Computed values

Si2N2O, recoiling Si atom, sinoite structure, axes c < b < a, bonded to 3 N and 1 O, 200-atom cell at 0 K, kicked along [-1 0.3 -0.33], 23° from pointing at a bonded neighbour, on a line that passes 0.6 Å from the O atom 1.5 Å ahead, one trajectory after a recoil of 32.6 eV; r2SCAN molecular dynamics; number of nitrogen vacancies remaining: 0.00; number of oxygen vacancies remaining: 1; number of silicon vacancies remaining: 0.00; final count of defect atoms (interstitials + shifted atoms + antisites): 1; number of same-species replacements: 0.00; final displacement of the primary knock-on atom: 0.3 Å